Calculated properties

| compound | space group | system | method | remark | result |
|---|---|---|---|---|---|
| orthorhombic Sr₅Bi₃O | Fmmm, no. 69 | Sn_Bi (9-fold site), 1 out of 12 | DFT-PBEsol | doubtful: the cells may differ in a second way, such as a distortion that only some of them made, so their differences needn't come from the stated change | lattice constant a 12.63 Å; unit-cell parameter b 12.03 Å; lattice parameter c 15.33 Å; mean dopant-site bond length (CN = 9) 3.397 Å; ΔV_atom/V_atom -0.260 % |
| tetragonal Hf₂Sb | I4/mmm, no. 139 | - | DFT-r2SCAN | - | lattice constant a 3.693 Å; lattice parameter c 9.535 Å; crystallographic density Dx 12.23 g/cm3; mean distance to the closest neighbouring atom 3.035 Å; minimum interatomic distance 3.035 Å |
| Pd7Ni | Fm-3m | Ag substituting for Ni, 1 in 4 | DFT-PBEsol | - | lattice constant a 7.705 Å; mean dopant-site bond length (CN = 12) 2.777 Å; ΔV_atom/V_atom 1.137 % |
| A15 Ti₃Ir | - | Nb_Ti, 1 out of 24 | DFT-r2SCAN | - | lattice constant a 5.003 Å; mean dopant-site bond length (CN = 14) 2.929 Å; ΔV_atom/V_atom 0.438 % |
| tetragonal MgHfBi | I4/mmm, no. 139 | Cd_Mg, 25% Cd doping | DFT-r2SCAN | - | lattice constant a 4.424 Å; lattice parameter c 14.96 Å; mean dopant-site bond length (CN = 9) 3.108 Å; ΔV_atom/V_atom 0.974 % |
| rhombohedral potassium hexafluoroiridate(V) (KIrF₆) | R3̄m, no. 166 | - | DFT-HSE06 | - | lattice constant a 7.704 Å; lattice parameter c 7.530 Å; crystallographic density Dx 4.444 g/cm3; mean distance to the closest neighbouring atom 2.008 Å; minimum interatomic distance 1.877 Å |
| cubic LaYAgZn | F4̄3m, no. 216 | Au_Ag, 1 out of 8 | DFT-r2SCAN | - | lattice constant a 7.402 Å; mean dopant-site bond length (CN = 8) 3.171 Å; ΔV_atom/V_atom -0.216 % |
| InBiTe | Pnma | Sb substituting for Te, 1 in 8 | DFT-r2SCAN | - | lattice constant a 17.29 Å; unit-cell parameter b 4.441 Å; lattice parameter c 5.622 Å; mean dopant-site bond length (CN = 3) 2.836 Å; ΔV_atom/V_atom -0.945 % |
| orthorhombic Cd₂GeAs₄ | Pnma, no. 62 | In_Ge, 1 out of 4 | DFT-r2SCAN | - | lattice constant a 7.276 Å; unit-cell parameter b 7.565 Å; lattice parameter c 12.79 Å; mean dopant-site bond length (CN = 4) 2.618 Å; ΔV_atom/V_atom 1.361 % |
| orthorhombic scandium orthovanadate (ScVO₄) | Cmcm, no. 63 | Ti_V, 1 out of 6 | DFT-r2SCAN | - | lattice constant a 5.687 Å; unit-cell parameter b 8.450 Å; lattice parameter c 6.528 Å; mean dopant-site bond length (CN = 4) 1.813 Å; ΔV_atom/V_atom 0.467 % |
| tetragonal KBa₂BiO | P4/mmm, no. 123 | - | DFT-r2SCAN | - | lattice constant a 5.436 Å; lattice parameter c 5.328 Å |
| perovskite strontium ferrate(IV) | - | Cd_Fe, 1 out of 7 | DFT-r2SCAN | - | lattice constant a 3.872 Å; mean dopant-site bond length (CN = 6) 2.145 Å; ΔV_atom/V_atom 3.565 % |
| monoclinic ordered Hf₀.₃₇₅Ti₀.₆₂₅Si | Pm, no. 6 | Al_Si (site 7 of 8), 12.5% Al doping | DFT-r2SCAN | - | lattice constant a 6.704 Å; unit-cell parameter b 3.690 Å; lattice parameter c 10.25 Å; mean dopant-site bond length (CN = 9) 2.673 Å; ΔV_atom/V_atom 1.645 % |
| monoclinic Zr₂CoS₄ | Cm, no. 8 | P_S (site 4 of 4), 12.5% P doping | DFT-r2SCAN | - | lattice constant a 13.38 Å; unit-cell parameter b 3.690 Å; lattice parameter c 6.334 Å; average nearest-neighbor distance at the doped site 2.278 Å; ΔV_atom/V_atom 2.858 % |
| Mg3HgSe4 | Pmn21 | Cd substituting for Hg, 1 in 4 | DFT-r2SCAN | - | lattice constant a 8.498 Å; unit-cell parameter b 7.359 Å; lattice parameter c 6.914 Å; mean dopant-site bond length (CN = 4) 2.661 Å; ΔV_atom/V_atom -0.137 % |
| tetragonal dizirconium silicide (Zr₂Si) | I4/mcm, no. 140 | Nb_Zr, 1 out of 16 | DFT-r2SCAN | - | lattice constant a 6.594 Å; lattice parameter c 5.290 Å; mean dopant-site bond length (CN = 15) 3.180 Å; ΔV_atom/V_atom -1.216 % |
| orthorhombic Y₄AlS₃ | Cmmm, no. 65 | - | DFT-r2SCAN | - | lattice constant a 8.171 Å; unit-cell parameter b 11.40 Å; lattice parameter c 3.901 Å |
| Na2CrF4 | P21/c | O substituting for F (3-fold site), 1 in 16 | DFT-HSE06 | - | lattice constant a 3.299 Å; unit-cell parameter b 9.583 Å; lattice parameter c 5.632 Å; average nearest-neighbor distance at the doped site 1.862 Å; ΔV_atom/V_atom -2.506 % |
| monoclinic iron(III) arsenate (FeAsO₄) | C2, no. 5 | Sn_Fe, 1 out of 4 | DFT-PBEsol | - | lattice constant a 7.443 Å; unit-cell parameter b 7.868 Å; lattice parameter c 5.261 Å; mean dopant-site bond length (CN = 4) 1.965 Å; ΔV_atom/V_atom -0.802 % |
| L12 Au₃Cu | - | Ta_Cu, 1 out of 8 | DFT-r2SCAN | - | lattice constant a 4.028 Å; mean dopant-site bond length (CN = 12) 2.855 Å; ΔV_atom/V_atom 1.202 % |
| hexagonal Hf₃Rh₂NiGa₃ | P6̄2m, no. 189 | - | DFT-r2SCAN | - | lattice constant a 7.136 Å; lattice parameter c 3.291 Å; crystallographic density Dx 11.54 g/cm3; mean distance to the closest neighbouring atom 2.610 Å; minimum interatomic distance 2.474 Å |
| Au8Sn | I4/mmm | - | DFT-r2SCAN | doubtful: the k-mesh, or the interpolation on it, may be too coarse | lattice constant a 8.918 Å; lattice parameter c 4.102 Å |
| Mg4Ag5Zn | - | (110) film, about 9 Å thick | DFT-PBEsol | - | lattice constant a 4.620 Å; unit-cell parameter b 16.06 Å; mean distance to the closest neighbouring atom 2.770 Å; thickness excluding van der Waals radii 7.210 Å |
| tetragonal Mg₆LaCu₂ | P4/mmm, no. 123 | Cd_Mg (site 2 of 3), 1 out of 24 | DFT-r2SCAN | - | lattice constant a 4.303 Å; lattice parameter c 10.53 Å; mean dopant-site bond length (CN = 12) 3.121 Å; ΔV_atom/V_atom -0.472 % |
| Ca3Gd4O9 | R3 | Na substituting for Ca (site 2 of 3), 1 in 6 | DFT-PBEsol | - | lattice constant a 5.808 Å; lattice parameter c 25.11 Å; mean dopant-site bond length (CN = 3) 2.405 Å; ΔV_atom/V_atom -0.380 % |
| orthorhombic CdHg₂Te₃ | F222, no. 22 | Li_Hg, 1 out of 10 | DFT-PBEsol | - | lattice constant a 3.156 Å; unit-cell parameter b 8.161 Å; lattice parameter c 24.63 Å; mean dopant-site bond length (CN = 6) 3.031 Å; ΔV_atom/V_atom -0.769 % |
| monoclinic RuCuZn₂ | C2/m, no. 12 | - | DFT-r2SCAN | - | lattice constant a 4.657 Å; unit-cell parameter b 2.689 Å; lattice parameter c 8.519 Å |
| cubic Ni₂Zn₃Ge | Fd3̄m, no. 227 | Fe_Ni, 1 out of 8 | DFT-r2SCAN | - | lattice constant a 10.78 Å; mean dopant-site bond length (CN = 12) 2.586 Å; ΔV_atom/V_atom 0.763 % |
| hexagonal La2O3 | P-3m1 | Si substituting for O (6-fold site), 1 in 18 | DFT-r2SCAN | - | lattice constant a 3.970 Å; lattice parameter c 6.292 Å; mean dopant-site bond length (CN = 6) 2.969 Å; ΔV_atom/V_atom 4.875 % |
| wolframite indium orthoniobate | - | Mn_In, 1 out of 4 | DFT-r2SCAN | - | lattice constant a 4.809 Å; unit-cell parameter b 5.776 Å; lattice parameter c 5.099 Å; mean dopant-site bond length (CN = 6) 2.052 Å; ΔV_atom/V_atom -2.439 % |
| chalcopyrite zinc silicon diarsenide | I4̄2d, no. 122 | Ge_Zn, 10% Ge doping | DFT-r2SCAN | - | lattice constant a 5.648 Å; lattice parameter c 10.92 Å; mean dopant-site bond length (CN = 4) 2.626 Å; ΔV_atom/V_atom 1.464 % |
| orthorhombic CsAcTe₂ | Cmcm, no. 63 | - | DFT-r2SCAN | - | lattice constant a 4.900 Å; unit-cell parameter b 8.484 Å; lattice parameter c 17.96 Å; crystallographic density Dx 5.473 g/cm3; mean distance to the closest neighbouring atom 3.494 Å; average distance between Ac and its 6 nearest neighbours 3.363 Å |